First-principles data

rutile GeO2(110) in P42/mnm (15.7 Å film) was studied in AM05, where its IP equals 7.64 eV.